Simulation summary

## Fe2Co3Ge (#164)
BEEF-vdW results
density of electronic states g(E) within roughly 0.2 eV on either side of the Fermi level: 0.809 states/eV per atom
spin polarisation near the Fermi level: -56.52 %
largest on-site spin moment: 2.862 μ_B
magnetocrystalline anisotropy per atom (positive favours an easy axis over an easy plane): -0.039 meV atom⁻¹
MAE density (easy axis if positive): -0.532 MJ/m³
local orbital moment on the most magnetic species: 0.064 μ_B

## Zr2VSb (#123)
SOGGA results
density of electronic states g(E) within roughly 0.2 eV on either side of the Fermi level: 0.743 states/eV per atom
average Fermi velocity: 3.156 10⁵ m/s

## NbTa4Mo (#12)
DFT (PBEsol) results
density of electronic states g(E) within roughly 0.2 eV on either side of the Fermi level: 1.043 states/eV per atom
VRH shear modulus G: 63.50 GPa
VRH Young's modulus: 173.2 GPa
VRH Poisson's ratio: 0.364
longitudinal sound speed in the polycrystalline material: 4.500 km/s
transverse sound velocity v_t of the polycrystalline aggregate: 2.080 km/s

## Co2NiCu2 (C2/m), -2% uniaxial strain along [010]
DFT (PBEsol) results
density of electronic states g(E) within roughly 0.2 eV on either side of the Fermi level: 1.021 states/eV per atom
spin polarisation near the Fermi level: -67.25 %
largest on-site spin moment: 1.545 μ_B
E_strained − E_unstrained: 3.683 meV atom⁻¹
uniaxial stress σ (positive in tension): -5.818 GPa